Crystal & Symmetry & System & Theory & Remark & Result \\
\hline
gas-phase reaction SiF3(acac) → SiF3 + acac & - & acac: acetylacetonato & PBE0-D3(BJ) & not checked against measurements & bond dissociation enthalpy at 298 K 448.8 kJ/mol; reaction entropy at 298 K and 1 bar 211 J/(mol K) \\
cubic Y2O3 & Ia-3 & N_O defect, charge +2, spin 1/2, about C1 symmetry, nucleus: Y with 5 O at 2.20 to 2.27 Å and 1 N at 2.30 Å, 2.3 Å from the atom with the most spin & HSE06 hybrid DFT & the isotropic part lacks core polarization & principal ⁸⁹Y hyperfine value (smallest in size) 4.72 MHz; principal ⁸⁹Y hyperfine value (middle in size) 4.86 MHz; principal ⁸⁹Y hyperfine value (largest in size) 5.65 MHz \\
AlN & P63mc & Fe on Al's site at the threading edge (a-type) dislocation, Burgers vector 1/3⟨11-20⟩, line along [0001], glide plane (1-100), core structure: 4 ring, one defect per 10.0 Å of line & r2SCAN meta-GGA & this method missed its lab check in Si; the clean core has a lower form, which was corrected for; the core shifts or is rebuilt, so it depends on the defects' spacing & binding energy to the dislocation (positive if they attract, Fermi level at mid-gap, charge -1 at the core and 0 in the bulk) 1.26 eV; binding energy to the dislocation (positive if they attract, charge +1) 1.31 eV; binding energy to the dislocation (positive if they attract, charge 0) 0.79 eV; binding energy to the dislocation (positive if they attract, charge -1) 1.90 eV \\
Cu interstitial in a-Y2O3 & - & defect charge +1, EF at mid-gap, mean over cells (lowest-energy site in each) & HSE06 on r2SCAN geometries & not checked against measurements; a learned potential made the glass; the glass settled further in some cells & solution energy (against a free Cu atom) -3.25 eV \\
free-standing (100) slab of monoclinic (P21/c) Hf0.5Zr0.5O2 with 6 cation layers & - & alternately stacked Hf and Zr planes, 2 F replacing one O at a coverage of 2 substitution(s) per 27 Å² cell on each face & r2SCAN+rVV10 & not checked against measurements & effective coordination number in cation layer 1 (counted from the surface, mean of both faces) 6.8; effective coordination number in cation layer 2 (counted from the surface, mean of both faces) 6.7; effective coordination number in cation layer 3 (counted from the surface, mean of both faces) 6.7 \\
a-Si3N4 with 4.3 NH2/nm² and 4.3 NH/nm² & - & reaction N-H* + HfCl4 → N-HfCl3* + HCl at a full inhibitor layer of pivalic acid (bound by tBuCOOH + NH2* → C5H9O2* + NH3; 3.4 per nm²), 1.16 nm² supercell, gas pressure 10 Pa & transition-state theory on ωB97M-V//r2SCAN+rVV10 & not checked against measurements; from a constrained structure, not a true saddle; its edge-sharing tetrahedra may be unusually reactive; one patch of a glass that a learned potential made; the final products' energy is unknown; the slab has a lower form; with estimated vibrations & log10 of the net rate per site in s⁻¹, ignoring competing reactions (150 °C) -34.8; log10 of the net rate per site in s⁻¹, ignoring competing reactions (250 °C) -28.5; log10 of the net rate per site in s⁻¹, ignoring competing reactions (350 °C) -24.2 \\
bare (0001)-oriented cobalt surface & - & surface Co atom (bonded to 9 Co, and to Cl and Hf of the adsorbate; 0.1 Å above the adsorbate-free surface's top heavy atom; one of 2 alike) beside intact adsorbed HfCl4, surface coverage 1.19 nm⁻² & r2SCAN ΔSCF on r2SCAN+rVV10 geometries & its lab check passed, but had no case like this; about the mean of a spin-split line & core-level Co 2p3/2 binding-energy shift (relative to the substrate's own line) -0.12 eV; initial-state part of the Co 2p3/2 shift (relative to the substrate's own line) -0.13 eV; final-state (screening) part of the Co 2p3/2 shift (relative to the substrate's own line) 0.01 eV \\
reaction Os(OH)2(g) + e⁻ → Os(OH)⁺(g) + OH⁻(g) + e⁻ & - & - & ωB97M-V//ωB97X-D3(BJ) & not checked against measurements; a ground state's spin is unsure & thermochemical threshold energy at 0 K 11.01 eV \\
H/Si(110) & - & reaction GeH3SiH3(g) + H* → SiH3* + GeH4(g) (exchange with a surface group; the molecule's Si atom gives one of its own H atoms to the leaving group, and takes the surface's) at a surface Si atom, 1.25 nm² supercell & r2SCAN+rVV10 & - & zero-point correction to the activation barrier (from the adsorbed state) -0.05 eV; zero-point correction to the transition-state energy (relative to the separated reactants) -0.04 eV; zero-point correction to the adsorption energy before reaction 0.01 eV; zero-point correction to the reaction energy (from the separated reactants to the separated products) -0.01 eV \\
H3O⁺-promoted acid hydrolysis of the Si–N bond at the Si(NH2)2-NH unit of the silicon nitride model ring Si(NH2)2NH(SiH2NH) in water & - & 3 additional explicit water molecules, 1 M etchant, associative mechanism & PBE0-D3(BJ)/SMD//B3LYP-D4 & this method missed its lab check; in ωB97M-V/SMD it lies below a neighboring minimum, so is no barrier from that side & Gibbs energy of the second transition state relative to the separated reactants (H transfer, 25 °C) -20.0 kJ/mol; Gibbs energy of the third transition state relative to the separated reactants (2 H transfers, 25 °C) -22.7 kJ/mol \\
gaseous CH3C(CH2)CO & - & - & ωB97M-V//ωB97X-D3(BJ) & not checked against measurements & adiabatic ionization energy 6.66 eV \\
TiN(001)/m-HfO2(010)/TiN(001) stack & - & O atom (bonded to 3 Hf at 2.06 to 2.18 Å; 4.4 Å into the monoclinic HfO2(010) from the electrode's outer plane) in a stack & PBEsol ΔSCF on r2SCAN geometries & atoms' shifts narrowly missed their lab check; one small model of the interface; the stack has a lower, rebuilt form; the oxide's binding energies are probably too high & core-level O 1s binding energy (from the Fermi level, calibrated to one measured line) 531.60 eV \\
aqueous cleavage of the Sc-N bond of Sc(OH)2(H2O)-NHSc(OH)2(H2O) (a cluster model of ScN) by H2O2 (keeping its O-O bond) & - & +3 explicit H₂O, c(etchant) = 1 mol/L, metal first coordinates the entering group, alternative to the most favorable path found & ωB97M-V/SMD//B3LYP-D4 & this method missed its lab check; the metal has fewer neighbors than in many solids, so may react far more easily than its film; the metal may hold too few waters; ωB97M-V's barriers on metals are below measured ones; forms with a further bridge, which can be much lower, were left out & Gibbs energy barrier at 25 °C (largest rise from the reactants or any minimum reached first) 61.0 kJ/mol \\
amorphous phase of As2Se3 & - & reaction As-Se + H2O → As-OH + H-Se of one molecule with one As-Se bond, reaction product at one 2.52 Å bond chosen for a low-energy saddle point, where the attacked As had 3 Se neighbours and the leaving Se had 2 As, its other bond lying at 87° to this one & r2SCAN+rVV10 & a learned potential made the glass & Bader charge of the attacked As 1.00 e; Bader charge of the leaving Se -0.18 e; Bader charge of the molecule's O -1.20 e; Bader charge of the transferred H -0.01 e \\
layered hexagonal Al0.67Sc0.33N alloyed with La (16.7% of the cation sublattice), flat layers imposed & - & pinned to the wurtzite polymorph's (0001) surface mesh, biaxial in-plane strain of 0%, cation disorder from a single Al24Sc16La8N48 SQS & r2SCAN+rVV10 & - & effective coordination number of N 3.2; mean bond length of N 1.956 Å \\
amorphous In-Ga oxide (In:Ga = 1:1) & - & Ga atom (bonded to 5 O; 2.49 Å from the defect) at interstitial H (charge +1; as a hydroxyl; nearest metals Ga at 2.3 Å, Ga at 2.3 Å, Ga at 2.5 Å, Ga at 2.9 Å and In at 3.2 Å) & r2SCAN meta-GGA & such values missed their lab check; a learned potential made the glass & quadrupole coupling C_Q of ⁷¹Ga 19.2 MHz; field-gradient asymmetry η 0.39 \\
a-InGaZnO (In:Ga:Zn = 2:1:2) & - & In atom (neighbours O at 2.04, 2.13, 2.14, 2.17 and 2.33 Å; nearest metal Ga at 3.22 Å; 5.02 Å from the defect) at an O vacancy (charge +1; the missing O was bonded to 1 In and 2 Ga; nearest metals Ga at 1.7 Å, Ga at 1.9 Å, In at 2.6 Å, Ga at 3.1 Å and Zn at 3.4 Å) & r2SCAN meta-GGA & a learned potential made the glass; this form is never the stable one in HSE06 & net s spin on the atom (in its PAW sphere) 0.002 electrons; net p spin on the atom (in its PAW sphere) 0.003 electrons; net d spin on the atom (in its PAW sphere) 0.001 electrons \\
one Na atom on free-standing pristine monolayer 1H-TaS2 & - & where it lands & rev-vdW-DF2 & the same calculation in r2SCAN+rVV10 missed its lab check & distance from the sheet's mid-plane 3.54 Å \\
a single Cu adatom on Mo(110) with Cu in a quarter of its top layer & - & - & r2SCAN+rVV10 & the added element's arrangement is assumed & distance to the nearest Mo atom (at the easiest hop's saddle) 2.46 Å; height above the clean surface's outermost atom (at the easiest hop's saddle) 2.01 Å; Bader charge (at the easiest hop's saddle) -0.25 e; magnitude of its Hirshfeld spin moment (at the easiest hop's saddle) 0.00 μB \\
gas-phase reaction Zr(NMe2)3(NSi2H6) → Zr(NMe2)3 + NSi2H6 & - & NSi2H6: disilylamido & PBE0-D3(BJ) & not checked against measurements & bond dissociation enthalpy at 298 K 455.4 kJ/mol; reaction entropy at 298 K and 1 bar 194 J/(mol K) \\
reactant complex (RC) for the abstraction GaF3(g) + CH3(g) → GaF2(g) + CH3F(g) & - & S = 1/2 & ωB97M-V//ωB97X-D3(BJ) & not checked against measurements & enthalpy at 298 K relative to the separated reactants -48.2 kJ/mol \\
H loss from SiH(NH2)2⁺ to give Si(NH2)2⁺ in the gas phase & - & - & ωB97M-V//ωB97X-D3(BJ) & not checked against measurements & dissociation energy at 0 K 4.12 eV \\
(10-13)[1-210] symmetric tilt grain boundary of hcp Re & - & - & PBEsol + Landauer transport & the same calculation in r2SCAN missed its lab check & specific resistance 0.519 fΩ m²; mean electron reflection probability 42.3 %; Landauer conductance per area 0.8152 ×10¹⁵ S/m² \\
non-crystalline SiO2 with 4.1 surface OH groups per square nanometer & - & tetrakis(dimethylamido)zirconium adsorbed on a full inhibitor layer of bis(dimethylamino)dimethylsilane (bound by SiMe2(NMe2)2 + H* → SiC4H12N* + C2H7N; 2.1 per nm²), 1.45 nm² supercell, gas pressure 10 Pa & transition-state theory on HSE06-D3(BJ)//r2SCAN+rVV10 & not checked against measurements; one patch of a glass that a learned potential made; the slab has a lower form; with estimated vibrations & log10 of the equilibrium fractional coverage by the intact molecule, ignoring reactions (250 °C) -8.5 \\